Computed values

1. hexagonal ordered Mg0.5Zn1.5Pt (#191): HISS (remark: without LO-TO splitting) highest Γ-point phonon frequency 289 cm^-1
2. triclinic NBrCl (#2), +2.4% biaxial (100) strain at constant perpendicular cell length: r²SCAN+D3(BJ) (remark: without LO-TO splitting) highest Γ-point phonon frequency 2405 cm^-1
3. trigonal In3Pd2 (#164), under uniaxial strain of -1% in the [11-20] direction: PBEsol (remark: doubtful: the k-mesh, or the interpolation on it, may be too coarse; without LO-TO splitting) highest Γ-point phonon frequency 180 cm^-1
4. L10 CuAu, uniaxial strain ∥ [001]: -2.4%, transverse dimensions constant: HSE06 (remark: without LO-TO splitting) highest Γ-point phonon frequency 198 cm^-1
5. hexagonal CuPdLa2Ge2 (#187): MACE-MPA-0 (machine-learned potential) (remark: without LO-TO splitting) highest Γ-point phonon frequency 189 cm^-1
6. tetragonal ZnCr2 (#139): LDA (remark: not the ground state; doubtful; without LO-TO splitting) highest Γ-point phonon frequency 309 cm^-1
7. L12 Ni3Au: HISS (remark: without LO-TO splitting) highest Γ-point phonon frequency 263 cm^-1
8. orthorhombic CuCsSe (#63): LDA (remark: without LO-TO splitting) highest Γ-point phonon frequency 348 cm^-1